Simulation summary

Pb3Sn2Se2Te3 (#12), (100) facet, slab thickness = 12.8 Å by PBEsol → ionization energy 4.27 eV
Hf2NiAsP (#194), (10-10) facet, slab thickness = 9.8 Å by HISS → work function 3.95 eV
Ti4AlSnC2 (#187), (11-20) facet, slab thickness = 7.7 Å by PET-OMat-S (machine-learned potential) → surface energy 2.07 J/m2
Na2Cu2ZrS4 (#12), (010) facet, slab thickness = 3.7 Å by PBEsol+U (remark: doubtful: it includes the strain energy of another functional's geometry) → surface energy 0.41 J/m2